Calculated properties

## LaZn2GaGe [P4/nmm, tetragonal]
r2SCAN meta-GGA results
ρλ figure of merit along the worst transport axis: 69.5 ×10⁻¹⁶ Ω m²

## MgGa9Al2 [P6/mmm]
r2SCAN meta-GGA results
ρλ figure of merit along the worst transport axis: 8.65 ×10⁻¹⁶ Ω m²

## Ti8Nb [I4/mmm, tetragonal]
r2SCAN meta-GGA results
ρλ figure of merit along the worst transport axis: 8.37 ×10⁻¹⁶ Ω m²

## Hf2RuSi2 [C2/m, monoclinic]
r2SCAN meta-GGA results
ρλ figure of merit along the worst transport axis: 35.1 ×10⁻¹⁶ Ω m²

## La2Ni4GaSi [P-3m1, trigonal]
r2SCAN meta-GGA results
ρλ figure of merit along the worst transport axis: 24.9 ×10⁻¹⁶ Ω m²

## La2Ni4AgSb3 [P-4m2]
r2SCAN meta-GGA results
ρλ figure of merit along the worst transport axis: 61.8 ×10⁻¹⁶ Ω m²

## Ba3Pt3Zn2 [Cmcm, orthorhombic]
r2SCAN meta-GGA results
ρλ figure of merit along the worst transport axis: 38.4 ×10⁻¹⁶ Ω m²

## Fe2Zn [Cmcm, orthorhombic]
r2SCAN meta-GGA results
ρλ figure of merit along the worst transport axis: 12.4 ×10⁻¹⁶ Ω m²
current spin polarization: 75 %